DFT results

Calculations on a Ti substitutional on Si in Y₅Si₃ (space group #193) (substitution level 1/12) with HSE06 hybrid DFT yield a substitution energy of 3.33 eV.
Calculations on a Ge substitutional on Al (next to 8 Al and 4 Zr) in ZrTi₂Al₅ (space group #139) (substitution level 1/25) with BEEF-vdW (remark: doubtful: it includes the strain energy of another functional's geometry) yield a substitution energy of 0.21 eV.
With r2SCAN+SOC, we obtain for a Lu substitutional on Y in CaY₂Al₉ (space group #166) (substitution level 1/8) a substitution energy of 0.17 eV.
Calculations on an Au substitutional on Ni in inverse spinel NiFe₂O₄ (space group #74) (substitution level 1/4) with r2SCAN meta-GGA (remark: doubtful: two programs disagree under PBEsol) yield a substitution energy of 3.90 eV.
Calculations on Nb substituting for V in C15 TaV2 (space group Fd-3m) (1 in 16) with r2SCAN meta-GGA yield a substitution energy of 0.35 eV.
Calculations on a F substitutional on O (site 1 of 3) in MgO (space group #72) (substitution level 1/24) with SevenNet-0 (machine-learned potential) yield a substitution energy of -0.08 eV.
Calculations on a Nb substitutional on Ti in TiMoSi (space group #157) (substitution level 1/9) with DFT-LDA (remark: doubtful: it includes the strain energy of another functional's geometry) yield a substitution energy of 0.15 eV.
Calculations on Sc substituting for Ni in Ni2SiO4 (space group Fd-3m) (1 in 16) with r2SCAN meta-GGA yield a substitution energy of -4.38 eV.
Calculations on an In substitutional on Si in Pt₃Si (space group #12) (substitution level 1/8) with r2SCAN meta-GGA yield a substitution energy of 1.10 eV.
With SevenNet-0 (machine-learned potential), we obtain for a Mn substitutional on vanadium (site 1 of 2) in V₄Mo₃ (space group #166) (substitution level 1/16) a substitution energy of 0.23 eV.
With DFT (PBEsol), we obtain for a Ta substitutional on Nb in orthorhombic KNbO₃ (substitution level 1/8) a substitution energy of -0.66 eV.
Calculations on an O substitutional on N in Hf₂ZrCN₂ (space group #12) (substitution level 1/10) with HSE06 hybrid DFT yield a substitution energy of -1.31 eV.
With BLYP, we obtain for Li substituting for Ni in Cs2Ni3S4 (space group P63/mmc) (1 in 12) (remark: doubtful: it includes the strain energy of another functional's geometry) a substitution energy of -1.13 eV.
With PET-MAD-S 1.6 (machine-learned potential), we obtain for an Al substitutional on In (site 1 of 2) in ordered In₀.₅Ga₀.₅As (space group #25) (substitution level 1/6) a substitution energy of -0.51 eV.
With rVV10, we obtain for an I substitutional on Se (site 1 of 3) in ordered GeS₀.₂₅Se₀.₇₅ (space group #4) (substitution level 1/12) a substitution energy of 0.55 eV.
Calculations on Al substituting for Zn (site 4 of 4) in HgZn2Te3 (space group Pm) (1 in 8) with DFT (PBEsol) (remark: doubtful) yield a substitution energy of 0.76 eV.
Calculations on a Te substitutional on P in Hg₂GeSiP₄ (space group #82) (substitution level 1/20) with DFT (PBEsol) (remark: doubtful) yield a substitution energy of 0.99 eV.
Calculations on a Te substitutional on Sb in KBaSb (space group #216) (substitution level 1/8) with r2SCAN meta-GGA (remark: doubtful) yield a substitution energy of -0.63 eV.
Calculations on a Re substitutional on Cu in Cu₃Sn (space group #194) (substitution level 1/18) with MACE-MPA-0 (machine-learned potential) yield a substitution energy of 1.42 eV.
With vdW-DF-C09, we obtain for an In substitutional on Hg in Hg₃AsS₄Br (space group #186) (substitution level 1/12) (remark: doubtful: it includes the strain energy of another functional's geometry) a substitution energy of 0.36 eV.
With r2SCAN meta-GGA, we obtain for an As substitutional on Si in Ge₁₁Si (space group #5) (substitution level 1/4) (remark: doubtful) a substitution energy of 0.42 eV.
Calculations on a Zn substitutional on Al in ZrPt₃Al₂ (space group #194) (substitution level 1/12) with DFT (PBEsol) yield a substitution energy of 0.89 eV.
Calculations on Cl substituting for Se (3-fold site) in As2SSe2 (space group C2/m) (1 in 12) with MACE-MPA-0 (machine-learned potential) (remark: doubtful: it includes the strain energy of another functional's geometry) yield a substitution energy of -0.64 eV.
Calculations on a Pd substitutional on Ir in L12 TiIr₃ (space group #221) (substitution level 1/24) with AM05 (remark: doubtful: it includes the strain energy of another functional's geometry) yield a substitution energy of 0.27 eV.